DFT results

crystal; space group; case; theory; result
rucklidgeite (PbBi2Te4); -; 2D sheet, layer number N = 1; optB86b-vdW; valence band maximum below the vacuum level 5.53 eV
orthorhombic ordered AlP0.25As0.75; Pmm2, #25; Al_{P}^{×}, -2.4% biaxial strain in the (001) plane, 32-atom supercell; PBEsol; "mean radial displacement of the defect's first coordination shell (positive outward) 0.112 Å; largest displacement of a host atom 0.328 Å"
L10 NiFe; -; -; revPBE; computed energy gap 0.00 eV
rhombohedral ordered Ga0.5Al0.5Sb; R3m, #160; (11-20) slab, 4.3 Å slab; LDA; valence band maximum below the vacuum level 5.16 eV
trigonal Mg2CdZn3O6; P31m, #157; (10-10) slab, 14.9 Å slab; HSE06@PBE; computed energy gap 3.14 eV
ZrPt2Se3Te3; -; Sb_{Se} (next to 2 Pt and 1 Zr) in a sheet, 16.7% Sb doping; r2SCAN; density of states N(E) averaged over approximately E_F ± 0.4 eV 0.213 states/eV per atom
AlB2-type NbB2; -; V_{Nb}^{×}, calculated in a cell of 24 atoms; PBE; density of states N(E) averaged over approximately E_F ± 0.4 eV 0.242 states/eV per atom
tetragonal Ba4Zr3SnO12; P4/mmm, #123; -; r2SCAN; "length of lattice vector a 4.194 Å; c-axis length 16.70 Å"